entrance-channel complex of the gas-phase RhF6 + HCl → RhClF5 + HF protolysis, S = 3/2
functional: PBE0-D3(BJ)//ωB97X-D3(BJ)
remark: not checked against measurements
enthalpy at 298 K relative to the separated reactants: 20.2 kJ/mol

amorphous InGaZnO4 quenched at 3 K/ps, Ga atom (bonded to 4 O at 1.82 to 1.88 Å) (the lower in coupling of 2 such), quenched sample no. 6, free of defects
functional: HSE06 on r²SCAN geometries
remark: such values missed their lab check; a learned potential made the glass; the sign means little, as η is near 1
quadrupole coupling C_Q of ⁷¹Ga: 11.1 MHz

CoSi2(111) with Si–Co–Si trilayer termination and 3.6 Br atoms nm⁻² adsorbed on the initially clean surface, cell area 1.10 nm²
functional: r²SCAN+rVV10
number of broken back bonds in the cell: 0

the aqueous oxidation of the Si-Ge bond of SiH2(OH)-GeH3 (a cluster model of SiGe) by ClO⁻, 3 further explicit waters, etchant at 1 mol/L, one-step oxidation
functional: r²SCAN-D4/SMD//B3LYP-D4
remark: this method missed its lab check; the change with temperature is unreliable; only the oxidant's O transfer was searched, and its Cl transfer may be much faster; ωB97M-V's barriers for Ge and SiGe are far above those from measured etch rates
log10 of the Eyring rate per bond in s⁻¹ (80 °C, 1 mol/L of etchant): 6.6

diamond-cubic germanium [Fd-3m], vacancy complexed with a substitutional P impurity (VGe–PGe), net magnetization 0 μB (q = -1), 1 μB (q = -2)
functional: HSE
remark: the spin is unsure; depends on the cell's size; such values missed their lab check
emission width at 0 K (electron capture at charge -1): 0.08 eV
emission width at 0 K (hole capture at charge -2): 0.04 eV

ordered Mg0.125Zn0.875Se [F-43m], Fe substitutional on Zn (FeZn), ordered alloy, 24g, Se×4 at 2.46 Å on average
functional: HSE
remark: this method missed its lab check
highest stable charge: 1 e
lowest stable charge: 0.00 e

ligand swap between SiH[N(CH3)2]3 and BH3 in the gas phase, forming SiH2[N(CH3)2]2 + BH2N(CH3)2
functional: PBE0-D3(BJ)//ωB97X-D3(BJ)
remark: not checked against measurements
reaction enthalpy at 298 K: -101.3 kJ/mol

ZrB2 [P6/mmm], Ca migration by the vacancy mechanism, on Zr's site, paired with a vacancy of Zr
functional: r²SCAN
remark: this method missed its lab check; may not be converged with the cell's size
activation energy of diffusion at a fixed vacancy concentration: 6.00 eV

NO adsorbed on PF3-precovered Rh(111) with 3.0 PF3 per nm², A = 1.01 nm²
functional: rev-vdW-DF2
remark: this method missed its lab check on clean surfaces
adsorption energy (negative if bound): -2.67 eV
change in adsorption energy from the clean surface (positive if weaker): 0.01 eV

CH on Ni-terminated δ-Ni2Si(100) (b < a < c setting) with 15.3 Si nm⁻² preadsorbed, A = 1.05 nm²
functional: optB88-vdW//rev-vdW-DF2
remark: the same calculation in rev-vdW-DF2 missed its lab check on clean surfaces
formation energy (against CH4(g) and H2(g)): 0.42 eV
change in adsorption energy from the clean surface (positive if weaker): -1.14 eV

the reaction CH3OH* → CH3O* + H* on Ir(211) precovered with 1.8 CH2CHCH2 per nm², 1.09 nm² cell
functional: harmonic transition-state theory on optB88-vdW//rev-vdW-DF2
remark: the same calculation in rev-vdW-DF2 missed its lab check on clean surfaces' barriers
log10 of the forward rate constant in s⁻¹ (200 °C): 9.7
log10 of the forward rate constant in s⁻¹ (300 °C): 10.2
log10 of the forward rate constant in s⁻¹ (400 °C): 10.6
log10 of the backward rate constant in s⁻¹ (300 °C, per site at unit coverages): 2.9

amorphous In-Ga-O with In:Ga = 1:2, In atom (bonded to 5 O; 3.69 Å from the defect) at an O vacancy holding two H (charge +2; as one H on metal and a hydroxyl; the missing O was bonded to 3 Ga; nearest metals Ga at 2.0 Å, Ga at 2.1 Å, Ga at 2.3 Å, Ga at 2.8 Å and Ga at 3.1 Å)
functional: LAK on r²SCAN geometries
remark: such values missed their lab check, which had only other elements; a learned potential made the glass
quadrupole coupling C_Q of ¹¹⁵In: 111 MHz